First-principles data

| crystal | space group | system | theory | lowest optical phonon at the zone centre (negative if imaginary) [cm⁻¹] |
|---|---|---|---|---|
| GaAl2NP2 | P3m1 | +0.5% biaxial strain in the (0001) plane | PBEsol | 80.45 |
| Pb$_5$SnTe$_6$ | C2/m, no. 12 | biaxially strained by +2.25% in the (100) plane | HSE06 | -41.95 |